DFT results

| Formula | System | Theory | Remark | Site-projected moment of Ga (Hirshfeld scheme) [μB] | net magnetic moment (spin) [μB] |
|---|---|---|---|---|---|
| one Ga atom on suspended single-layer 1T-HfS2 with a closest-spaced pair of V_S, one per face | most stable binding configuration | r2SCAN+rVV10 | the spin state depends on the k-mesh | 0.01 | 1 |